Calculated properties

optB88-vdW gives HfTiN2Cl2 (P21/m) a calculated E_g of 1.19 eV.

LDA gives an ultrathin sheet of 1T-NbSe2 (1-layer slab) an average DOS within approximately ±0.2 eV of the Fermi level of 0.704 states/eV per atom.

rigid-ion Morse (force field) gives MgZn3O4 (Pm-3m) a Voigt–Reuss–Hill shear modulus of 110.0 GPa, a modulus of elasticity (Hill average) of 275.2 GPa, an E_mix (ref. ZnO and MgO, both Fm-3m) of 2.578 meV atom⁻¹, an isotropic Poisson ratio (VRH) of 0.251, a longitudinal acoustic velocity (polycrystalline average) of 7.168 km/s and a polycrystalline shear wave velocity of 4.134 km/s.

PBE predicts that the (010) surface of Ge2Sb2Te5 (Cm) (12.0 Å film) (remark: doubtful: it includes the strain energy of another functional's geometry) has a specific surface energy of 0.06 J m-2.

HSE06@PBE gives tetragonal CdZn2S3(100) surface (I-4m2) (7.9 Å slab) a calculated E_g of 2.95 eV.

PBEsol gives cubic MgZnIn4O8 (F-43m) an effective mass of electrons of 0.20 mₑ.

SevenNet-l3i5 (machine-learned potential) gives neutral antisite antimony on the aluminum sublattice (Sb_Al) in orthorhombic In3AlN3Sb (Pmm2) (32-atom cell, chemical potentials of the pure elements) an E_f of 1.78 eV.

PBEsol predicts that orthorhombic LaAu (Cmcm) has a formation energy per atom of -0.79 eV atom⁻¹.

SevenNet-l3i5 (machine-learned potential) predicts that rhombohedral IrAl3(11-20) surface (R-3m) (7.2 Å slab) has a specific surface energy of 1.20 J m-2.

PBE predicts that orthorhombic ZnGeN2(100) surface (Pna21) (8.3 Å slab) has a specific surface energy of 1.50 J m-2.

PBEsol predicts that orthorhombic CaCdS2O8(010) surface (Amm2) (6.9 Å slab) has an IP of 7.62 eV.

PET-OMat-S (machine-learned potential) predicts that CsCl-type AlPd has a mean atomic volume of 14.6 Å3/atom.